Crystal  Case  Functional  Remark  Result
H diffusion along the coincidence interface of Ru(0001) with two sheets of graphene  cell matching 13:16, misorientation 13.9°, strain on graphene -1%/-1%  RPBE+D4  the same calculation in r2SCAN missed its lab check; an idealized interface; its electronic state is unsure; its dispersion energy is unsure  activation energy Q for diffusion parallel to [2$\bar{1}$$\bar{1}$0], incl. any defect formation 0.53 eV; activation energy Q for diffusion parallel to [01$\bar{1}$0], incl. any defect formation 0.53 eV; activation energy in the easiest direction minus the bulk value -0.01 eV; activation energy in the easiest direction minus the bulk value, plus the segregation energy -0.33 eV
S migration in bulk Mo  -  PBEsol  the same calculation in r2SCAN missed its lab check  Arrhenius activation energy for diffusion, including any point-defect formation term 3.11 eV